According to PBEsol, the band of the antisymmetric C-H stretch of CH3 bonded to C (6 modes per cell) at the reacting site after the step O-H* + Si(OEt)4 → O-Si(OEt)3* + EtOH on amorphous InGaZnO4 surface model (OH coverage = 6.9 nm⁻²) (1.2 nm² surface cell) (remark: one small patch, and a learned potential made the glass; the product may have lower forms) has an avg. bond length (stretching bonds) of 1.104 Å.
According to rev-vdW-DF2, the band of the Si-O stretch of OH bonded to Si (mixed with the bend of OH bonded to Si; motion of the slab's own bonds; the lower in wavenumber of 2 such; one mode per cell) at the reacting site after the step O-HfCl3* + H2O2 → O-HfCl2(OOH)* + HCl (earlier: HfCl4 binds at O-H and loses Cl as HCl) on hydroxylated α-cristobalite SiO2(101) (single silanols, 4.9 OH/nm²) (1.6 nm² surface cell) (remark: the product may have lower forms) has an avg. bond length (stretching bonds) of 1.642 Å.
According to PBEsol, the band of the antisymmetric Mo-C stretch of C bonded to three Mo, O and W (the 2nd highest in wavenumber of 3 such; one mode per cell) at the reacting site after the step W(CO)6 → W(CO)5* + CO* on bare (110)-oriented Mo (1.1 nm² surface cell) (remark: the product may have lower forms) has an avg. bond length (stretching bonds) of 2.213 Å.
According to r²SCAN+rVV10, the band of the antisymmetric C-H stretch of CH3 bonded to C (2 modes per cell) at the reacting site after the step O-H* + Ru(EtCp)2 → O-Ru(EtCp)* + EtCpH on hydroxylated α-Al2O3(0001) surface with 15.3 bridging OH groups per nm² (1.4 nm² surface cell) (remark: the product may have lower forms) has an avg. bond length (stretching bonds) of 1.094 Å and an axial component of the bond's Cartesian interatomic force constant of 29.6 eV/Å².
At the PBEsol level, the band of the N-H stretch of hydrogen-bonded NH bonded to two Si (one mode per cell) at the reacting site before the step O-H* + Hf(NMe2)4 → O-Hf(NMe2)3* + HNMe2 on β-Si3N4(0001) with 6.0 OH and 6.0 NH per nm² (1.5 nm² cell) shows an avg. bond length (stretching bonds) of 1.038 Å.
At the PBEsol level, the band of the Si-H stretch of SiH2 bonded to Ge and Si (2 modes per cell) at the reacting site after the step Si2H6(g) → Si2H5* + H* (at two bonded surface atoms (bare Si and bare Ge)) on otherwise H-covered Si(110) (1.3 nm² cell) (remark: the product may have lower forms) shows an avg. bond length (stretching bonds) of 1.506 Å.
At the r²SCAN+rVV10 level, the band of the antisymmetric Si-C stretch of CH3 bonded to Si (mixed with the rock of CH3 bonded to Si; the higher in wavenumber of 2 such; 2 modes per cell) at the reacting site after the step SiMe3(NMe2) → SiMe3* + NMe2* on clean GaN(10-10) (1.0 nm² surface cell) (remark: the product may have lower forms) shows an avg. bond length (stretching bonds) of 1.867 Å, an axial component of the bond's Cartesian interatomic force constant of 14.5 eV/Å² and a proportion of the band due to the named motion of 43 %.
At the rev-vdW-DF2 level, the band of the C-H stretch of CH3 bonded to N (the higher in wavenumber of 2 such; 2 modes per cell) at the reacting site before the step NMe2* + H* → HNMe2 (earlier: HNMe2 dissociates at a bond to H) on bare (111)-oriented Rh (1.0 nm² surface cell) shows an avg. bond length (stretching bonds) of 1.107 Å.